compound & system & method & remark & Ta 4f7/2 binding energy (referenced to the Fermi level, calibrated to one measured line) [eV] & E_B(Ta 4f7/2) − E_B(substrate Ta 4f7/2) [eV] \\
\hline
clean Ta(110) & surface Ta atom (bonded to 10 Ta, and to C and O of the adsorbate; 0.1 Å above the adsorbate-free surface's top heavy atom; one of 3 alike) beside reacted CO2 (split into CO (on Ta) and O (on Ta)), coverage 0.81 per nm² & RPBE ΔSCF on r²SCAN+rVV10 geometries & other products may be lower & 22.21 & 0.64 \\